Simulation summary

Crystal & Space group & Theory & Result \\
\hline
trigonal CuLi₂Br₃ & P-3m1 & PBEsol & formation enthalpy -1.17 eV/atom \\
La3NbO7 & Cmcm & PW91 & theoretical lowest direct band-gap energy E_dir 3.109 eV \\
cubic InAl₃As₄ & P-43m & PBE & theoretical electronic band gap 1.15 eV \\
tetragonal VMnCa₂O₆ & P4/mmm & PBEsol & density of states within about 0.2 eV of the Fermi energy 0.219 states/eV per atom; DOS spin polarization near E_F -31.94 %; arithmetic mean of the Voigt and Reuss shear moduli 108.3 GPa; Hill Young's modulus E_H 271.1 GPa; maximum local spin moment 2.321 μ_B \\